Simulation summary

compound	space group	system	method	remark	result
C15 LaRh2	Fd-3m	Ni substituting for Rh, 1 in 16	DFT (LDA)	doubtful: it includes the strain energy of another functional's geometry	energy of substitution 0.3 eV
tetragonal Sc5GeS4	I4/m	-	PET-OMat-S (machine-learned potential)	-	minimum optical phonon frequency ω_min at the Γ point (imaginary modes negative) 115.2 cm-1
SrCaPtAu	-	(110)-oriented film, t ≈ 8 Å, outermost Au atoms replaced with Pd	DFT-PBEsol	-	computed band gap E_g 0.0 eV
monoclinic Cd8SO4SeTe2	Pm	-	DFT-HSE06	-	computed band gap E_g 0.0 eV
monoclinic CaPd6Cu6	C2/m	neutral Cu vacancy defect (site 1 of 2), cell size N_atoms = 26	DFT-r2SCAN	doubtful: the average over energy may be far from the value at the Fermi level itself, and can even change the other way	N(E) within ~0.4 eV of E_F 0.395 states/eV per atom
tetragonal Cd4HgO5	I4/m	-	DFT-r2SCAN	-	formation energy per atom -1.1 eV atom⁻¹
MgNi	P63/mmc	neutral Ni vacancy, 36-atom cell, Ni-rich	DFT (LDA)	doubtful: it includes the strain energy of another functional's geometry	defect formation enthalpy ΔH_f 1.3 eV
RuIr	P-6m2	(11-20) surface, 4.1 Å film	r2SCAN+SOC	doubtful: it includes the strain energy of another functional's geometry	surface energy per unit area 3.2 J/m2
(110)-oriented tetragonal Fe3CoNi surface	P4mm	5.2 Å thin film	DFT-HSE06	-	N(E) within ~0.2 eV of E_F 0.241 states/eV per atom; spin polarization near the Fermi level -23.81 %; largest local magnetic moment (spin contribution) 3.381 μB
Na4SiCN4	C2/m	-	DFT-r2SCAN	-	electron band mass 0.56 m_e
orthorhombic Fe6PdNi5	Cmmm	-	MACE-MPA-0 (machine-learned potential)	-	VRH shear modulus G 78.15 GPa; Hill Young's modulus E_H 204.0 GPa; Hill-averaged Poisson ratio 0.305; longitudinal acoustic velocity (polycrystalline average) 5.696 km s⁻¹; isotropic aggregate V_S 3.015 km s⁻¹; θ_D from the mean sound velocity 440.3 K
tetragonal ScIrAu2	P4/mmm	neutral Ir on the Au site, cell size N_atoms = 32	r2SCAN+SOC	-	N(E) within ~0.4 eV of E_F 0.292 states/eV per atom
orthorhombic BiInS3	Pnma	As-for-Bi substitution, site fraction 1/8	PET-OMAD-S (machine-learned potential)	-	energy of substitution 0.7 eV
CaSc4Ni5	P4/mmm	-	DFT-r2SCAN	-	cell volume per atom 16 Å^3/atom
orthorhombic Zr2Br5Cl	Amm2	-	r2SCAN+D3(BJ)	-	cell length a 6.236 angstrom; unit-cell edge length b 11.74 angstrom; cell length c 6.662 angstrom
trigonal Mg2Ga2S2Se3	P-3m1	-	rVV10	-	bulk elastic modulus 41 GPa